Simulation summary

Within PET-OMat-S (machine-learned potential), neutral antisite P on the I sublattice in CdIMgP [P3m1] (-1% biaxial strain in the (0001) plane of the ordered structure, 36-atom supercell, referenced to the pure elements) is found to have a formation energy of 1.38 eV.
Within SCC-DFTB (tight binding), a neutral Si vacancy (site 1 of 4) in Si [P-1] (32-atom cell, from the pure elements) is found to have a formation energy of 3.78 eV.
A neutral Te vacancy defect (site 1 of 3) in Ga<sub>2</sub>SeTe [Cm] (36 atoms per supercell, pure elements as reference) was studied in PBE+D3(BJ), where its formation energy equals 2.09 eV.
Within SCAN, neutral antisite Sn on the Si sublattice (site 1 of 4) in C<sub>3</sub>Ge<sub>3</sub>Si<sub>4</sub>Sn<sub>2</sub> [P3m1] (36 atoms per supercell, pure elements as reference) (remark: doubtful: it includes the strain energy of another functional's geometry) is found to have a formation energy of 1.10 eV.
Within DFT-PBE, a neutral Te vacancy defect in PdSeTe [P3m1] (27 atoms per supercell, pure elements as reference) (remark: doubtful: it includes the strain energy of another functional's geometry) is found to have a formation energy of 1.22 eV.
Within MACE-MPA-0 (machine-learned potential), a neutral B vacancy in BP [Imm2] (under -1.2% of biaxial strain in the (110) plane, 32-atom cell, B-rich) is found to have a formation energy of 2.26 eV.
Within PET-OMat-S (machine-learned potential), neutral antisite Al on the P sublattice in Al<sub>2</sub>NP [P3m1] (36 atoms per supercell, pure elements as reference) is found to have a formation energy of 2.95 eV.
Within DFT-PBEsol, a neutral Mn vacancy defect in B<sub>2</sub>CoMn [I-4m2] (32 atoms per supercell, pure elements as reference) is found to have a formation energy of 2.64 eV.
Within DFT-r2SCAN, a neutral N vacancy defect (next to 2 Ta and 4 Ti) in N<sub>5</sub>Nb<sub>2</sub>Ta<sub>2</sub>Ti [I4/mmm] (50 atoms per supercell, pure elements as reference) (remark: doubtful: it includes the strain energy of another functional's geometry) is found to have a formation energy of 2.43 eV.
A neutral Si vacancy defect (next to 3 Ni and 4 Pt) in NiPtSi [P3m1] (24 atoms per supercell, pure elements as reference) was studied in DFT-PBE, where its formation energy equals 2.37 eV.
A neutral Ge vacancy defect in Ge<sub>2</sub>Sc<sub>2</sub>Te<sub>5</sub> [P-3m1] (36 atoms per supercell, pure elements as reference) was studied in r²SCAN+rVV10, where its formation energy equals 0.12 eV.
A neutral O interstitial defect in Al<sub>5</sub>As<sub>8</sub>Ga<sub>3</sub> [P3m1] (48 atoms per supercell, pure elements as reference) was studied in DFT (LDA) (remark: doubtful: it includes the strain energy of another functional's geometry), where its formation energy equals -2.00 eV.
A neutral H interstitial defect in MoN<sub>4</sub>NbZr<sub>2</sub> [Pmm2] (32 atoms per supercell, pure elements as reference) was studied in PET-MAD-S 1.6 (machine-learned potential), where its formation energy equals 0.77 eV.
Within DFT-PBE, a neutral Si vacancy defect (site 4 of 4) in Ir<sub>2</sub>NiPtSi<sub>4</sub> [Pm] (32 atoms per supercell, pure elements as reference) is found to have a formation energy of 2.95 eV.
Within DFT-PBE, a neutral Mo vacancy defect (site 2 of 2) in δ-molybdenum mononitride [P6<sub>3</sub>mc] (32-atom simulation cell, N-rich chemical potentials) (remark: doubtful) is found to have a formation energy of 0.11 eV.
Within DFT (LDA), a neutral Al vacancy defect in Al<sub>2</sub>PSb [P-4m2] (32 atoms per supercell, pure elements as reference) (remark: doubtful: it includes the strain energy of another functional's geometry) is found to have a formation energy of 2.93 eV.